With r2SCAN+rVV10, we obtain for C22H30CdCl2N10O6S2 [P-1] a first-neighbor distance r(C–S) of 1.70 angstrom, a first-neighbor distance r(H–Cl) of 2.22 angstrom and a first-neighbor distance r(Cd–O) of 2.34 angstrom.

Calculations on BaAuIn₂Sn [I4mm, tetragonal] with r²SCAN yield a bulk elastic modulus of 52 GPa.

Calculations on Sr₂CaP₄ [Fdd2, orthorhombic] with GW (G0W0 from r2SCAN) yield a computed VBM–CBM gap of 1.73 eV.

With r²SCAN, we obtain for TaW₂Mo₅ [I4/mmm, tetragonal] a mean Ta Bader volume of 14.4 Å³, a mean W Bader volume of 17.1 Å³ and a mean Mo Bader volume of 15.8 Å³.

With r²SCAN, we obtain for Sc₂ZrRu₃ [P-3m1, trigonal] an occupation n_3d per Sc atom of 1.8, a scandium 3d band centre (filled states only, Fermi level at zero) of -1.86 eV, an occupation n_4d per Zr atom of 2.9, a zirconium 4d band centre (filled states only, Fermi level at zero) of -2.33 eV, an occupation n_4d per Ru atom of 7.5 and a ruthenium 4d band centre (filled states only, Fermi level at zero) of -1.86 eV.

When CuGa5S8 (amorphous) is measured, the band gap is 2.0 eV (film, spray pyrolysis). Calculations on CuGa5S8 [P-42m] with r2SCAN with spin–orbit coupling yield a r2SCAN band gap with spin-orbit coupling of 1.36 eV.

With r2SCAN+rVV10, we obtain for Fe₂VSe₃ [P2₁/m, monoclinic] a first-neighbor distance r(Fe–Se) of 2.37 angstrom, a Fe–Fe nearest-neighbor distance of 2.39 angstrom and a first-neighbor distance r(V–Se) of 2.52 angstrom.

With r²SCAN, we obtain for Mg₃Se₂S [Immm, orthorhombic] an avg. Bader charge (Mg) of 1.70 e, an avg. Bader charge (Se) of -1.68 e and an avg. Bader charge (S) of -1.73 e.

Calculations on Ca6FeN5 [P63/mcm] with r2SCAN shifted to the HSE06 gap yield a computed absorption threshold measured from the band-gap energy of 0.17 eV, a direct absorption onset at α = 10 μm⁻¹ of 1.63 eV, a direct absorption coefficient at 589 nm of 0.14 per μm and a maximum theoretical PV efficiency for a 0.5-micrometer-thick absorber (direct absorption only) of 19.4 %.

With r2SCAN+rVV10, we obtain for C6H16N2O7P2Zn [P-1] a mean N Bader volume of 8.6 Å³, a mean H Bader volume of 4.7 Å³, a mean Zn Bader volume of 10.7 Å³, a mean C Bader volume of 8.4 Å³, a mean P Bader volume of 3.4 Å³ and a mean O Bader volume of 17.1 Å³.

Calculations on Ba₂Al₆O₁₁ [Pnnm, orthorhombic] with r²SCAN yield a distance to the convex hull of 0.0 meV/atom, an E_coh of 6.32 eV per atom and a density of 4.28 g/cm3.

With r2SCAN+U, we obtain for PbCuCo₂F₈ [Cmmm, orthorhombic] a mean Pb Bader volume of 20.9 Å³, a mean Cu Bader volume of 9.2 Å³, a mean Co Bader volume of 9.9 Å³ and a mean F Bader volume of 14.2 Å³.